DFT results

rVV10 run on NiO2 (nickel dioxide) (R-3m) (remark: without LO-TO splitting) finished: highest optical phonon frequency at Γ = 618 cm^-1